- SrLu$_2$O$_4$ (strontium lutetium oxide) (Pnma): r2SCAN+U, at the ground state's structure estimated E$_C$ − E_5d(Ce³⁺) 0.39 eV
- YAlO$_3$ (yttrium orthoaluminate) (Ia$\bar{3}$), site: Y1: r2SCAN+U, at the ground state's structure estimated E$_C$ − E_5d(Ce³⁺) 0.72 eV